First-principles data

When the (0 0 1) surface plane of Ga1 Ni1 Yb1 in Pnma (7.3 Å slab) is calculated with HSEsol, the work function is 2.57 eV.

We ran LDA on the (0 1 0) surface plane of Bi2 Ca1 Mn2 in P21/m (6.1 Å slab) (remark: not the ground state) and found that its work function is 3.52 eV.

When a neutral Br vacancy in a sheet of YBr3 (32-atom cell) is calculated with GGA-PBEsol (remark: doubtful: the cell's symmetry or starting geometry may have kept it from a lower structure), the work function is 3.53 eV.

When the (10-10) surface plane of Ag5 Al1 in P-3m1 (10.0 Å slab) is calculated with r²SCAN+SOC, the work function is 4.18 eV.

We ran LDA on a slab model of the (0001) surface of Au1 Pt2 (approx. thickness: 14 Å, orientation: {111} (parent cubic basis), substitution: Ir for outermost Pt) and found that its work function is 6.20 eV.

When a nanosheet of Ni2 S3 Se1 in P-3m1 (2L) is calculated with HSE06+D3(BJ), the work function is 5.28 eV.

We ran rVV10 on a nanosheet of S3 Se1 Ta1 W1 in Pm (3L) (remark: doubtful) and found that its work function is 5.66 eV.

We ran optB86b-vdW on the (1 1 0) surface plane of Pd1 Ta1 Zn2 in P4/mmm (10.1 Å slab) and found that its work function is 4.67 eV.

We ran GGA-PBEsol on the (1 0 0) surface plane of O1 Sc2 Sn2 Ti2 in I4/mmm (4.1 Å slab) and found that its work function is 3.46 eV.

We ran GGA-PBEsol on a slab model of the (110) surface of Hf1 Nb1 Sn1 Ti1 (≈12-Å-thick layer) and found that its work function is 4.47 eV.

When the (0 1 0) surface plane of Co1 Ni2 Se4 in C2/m (7.2 Å slab) is calculated with GGA-PBEsol, the work function is 5.00 eV.

We ran r²SCAN on the (1 0 0) surface plane of Mo4 Nb1 W1 in Cmm2 (9.5 Å slab) and found that its work function is 4.01 eV.

When the (1 0 1) surface plane of Cu4 La5 Zn1 in P4/mmm (3.5 Å slab) is calculated with vdW-DF, the work function is 1.97 eV.

When the (1 0 1) surface plane of Al2 Nb1 Pt3 in P4/mmm (5.5 Å slab) is calculated with GGA-PBEsol, the work function is 4.60 eV.

When the (1 0 0) surface plane of Ag3 Mg4 in I4/mmm (5.0 Å slab) is calculated with HISS, the work function is 3.65 eV.

When a slab model of the (10-11) surface of Co5 Te6 (thickness ~11 Å, S replacing the outermost Te atoms) is calculated with r²SCAN, the work function is 4.94 eV.

We ran r²SCAN on the (0 1 0) surface plane of Ge4 Hf2 Ti3 in P21/c (13.7 Å slab) and found that its work function is 3.43 eV.

We ran HISS on a slab model of the (11-20) surface of Al1 C1 V2 (around 7 Å in thickness, indices relative to the ordered structure's axes, outermost Al exchanged for In) and found that its work function is 3.71 eV.

We ran GGA-PBEsol on the (1 0 1) surface plane of As4 Ca1 Co4 La1 in P4/mmm (3.7 Å slab) and found that its work function is 4.57 eV.

When the (10-10) surface plane of Ir1 Mg3 Pt2 Y3 in P-62m (6.3 Å slab) is calculated with GGA-PBEsol, the work function is 3.36 eV.

When the (1 0 0) surface plane of Ga2 La1 Pd1 Pt1 in P4/nmm (8.6 Å slab) is calculated with GGA-PBEsol, the work function is 3.98 eV.

We ran r²SCAN on the (1 0 1) surface plane of Pd5 Rh1 in P4/mmm (8.0 Å slab) and found that its work function is 4.83 eV.

When the (1 0 0) surface plane of Pd3 Pt2 Zn2 in C2/m (8.7 Å slab) is calculated with mBEEF, the work function is 4.80 eV.

When the (1 0 0) surface plane of Ag4 Cu1 in I4/m (9.5 Å slab) is calculated with r²SCAN+SOC, the work function is 4.04 eV.

We ran GGA-PBEsol on the (1 0 0) surface plane of Bi3 In1 Te4 in I4/mmm (9.6 Å slab) and found that its work function is 4.14 eV.

We ran r²SCAN+SOC on the (10-10) surface of BaGa5 in P6/mmm (7.9 Å film) and found that its work function is 4.06 eV.

When the (1 0 1) surface plane of Co1 Ge3 Ti4 in I4/mcm (11.0 Å slab) is calculated with LDA, the work function is 4.10 eV.

We ran HISS on the (010) surface of Zr2Co2Al in Immm (13.0 Å film) and found that its work function is 3.83 eV.

When a (0001) film of Y3Co2 (about 12 Å thick, with La for the outermost Y) is calculated with r²SCAN, the work function is 2.14 eV.

We ran GGA-PBEsol on a (110) film of Zr2MoCu (about 7 Å thick, with Ni for the outermost Cu) and found that its work function is 4.22 eV.

When the (0 0 1) surface plane of Ca1 Ir1 P1 in P213 (9.2 Å slab) is calculated with HSE12s, the work function is 3.95 eV.

We ran r²SCAN on the (1 1 0) surface plane of Ba1 In4 Zn1 in Cmcm (13.5 Å slab) and found that its work function is 3.19 eV.